InAl4N3As2 (I-4m2) | PET-OMAD-S (machine-learned potential) | E_form -0.68 eV atom⁻¹
Mo3C2 (C2/m) | DFT (PBEsol) | E_form -0.12 eV atom⁻¹ [experiment: Mo3C2 (phase not stated): formation enthalpy -64 kJ/mol, or -0.133 eV/atom]
MgNi2B2 (I4/mmm) | r2SCAN meta-GGA | E_form -0.26 eV atom⁻¹
Ba4PBiO (I4mm) | LAK (remark: doubtful: it includes the strain energy of another functional's geometry) | E_form -1.61 eV atom⁻¹
PtAuSn4 (P4/mmm) | rVV10 | E_form -0.26 eV atom⁻¹
ordered In0.25Ga0.25Al0.5Sb0.25As0.75 (Cm) | HSE06 hybrid DFT | E_form -0.11 eV atom⁻¹
H2GaCl5 (P1) | PBEsol+D3(BJ) | E_form -0.91 eV atom⁻¹
MgAl2SnO6 (R3) | r2SCAN meta-GGA | E_form -2.77 eV atom⁻¹
Be2Zr (P6/mmm) | PET-MAD-S 1.6 (machine-learned potential) | E_form -0.20 eV atom⁻¹
SrCu3O4 (Cmmm) | TM (remark: doubtful: it includes the strain energy of another functional's geometry) | E_form -1.14 eV atom⁻¹
ordered MgBiAs0.5P0.5 (C2) | SCAN+rVV10 | E_form -0.18 eV atom⁻¹
InAl3N2As2 (P3m1) | SOGGA | E_form -0.25 eV atom⁻¹
As2STeSe (P2/m) | optB86b-vdW (remark: doubtful: it includes the strain energy of another functional's geometry) | E_form -0.13 eV atom⁻¹
Ta2MoNi (P4/mmm) | RPA@r²SCAN | E_form -0.13 eV atom⁻¹
CaGa2Sb2O7 (R32) | SevenNet-l3i5 (machine-learned potential) | E_form -1.84 eV atom⁻¹
Pt3TeSSe4 (Cm) | BEEF-vdW (remark: doubtful: it relaxed to a cell whose proportions differ from the given one's by over 8%) | E_form -0.34 eV atom⁻¹
Cu2FeI4 (I-42m) | r²SCAN+rVV10 | E_form -0.46 eV atom⁻¹
InGaS2Te (Cc) | HSE06 hybrid DFT | E_form -0.60 eV atom⁻¹
HgBiOSe (C2) | r2SCAN meta-GGA | E_form -0.70 eV atom⁻¹
MgCd4SeTe4 (Imm2) | AM05 | E_form -0.45 eV atom⁻¹
Li3TaSe4 (P-43m) | r2SCAN meta-GGA | E_form -1.20 eV atom⁻¹
Cs4BeP2 (R-3m) | r2SCAN meta-GGA | E_form -0.51 eV atom⁻¹
Ba2GeTe2F2 (P-4m2) | rSCAN (remark: doubtful: it includes the strain energy of another functional's geometry) | E_form -2.31 eV atom⁻¹
TiRuNi2 (P4/mmm) | DFT (PBEsol) | E_form -0.38 eV atom⁻¹
CaSrAgGa (F-43m) | HSE06 hybrid DFT (remark: doubtful: it includes the strain energy of another functional's geometry) | E_form -0.28 eV atom⁻¹
Ag3Al2GaSe6 (P31m) | rSCAN (remark: doubtful: it includes the strain energy of another functional's geometry) | E_form -0.56 eV atom⁻¹
MgGa5 (P-62m) | SevenNet-0 (machine-learned potential) | E_form -0.04 eV atom⁻¹
ordered CsNaSe0.5Te0.5 (P4mm) | vdW-DF | E_form -1.31 eV atom⁻¹
SrSnSSe (P4/mmm) | vdW-DF | E_form -1.49 eV atom⁻¹
RbAgCaH4 (I4mm) | r2SCAN meta-GGA | E_form -0.04 eV atom⁻¹
Nb4Mo3Ni (Pmmm) | r2SCAN meta-GGA | E_form -0.09 eV atom⁻¹
ZrTi2PtO (I4/mcm) | LAK (remark: doubtful: it includes the strain energy of another functional's geometry) | E_form -1.63 eV atom⁻¹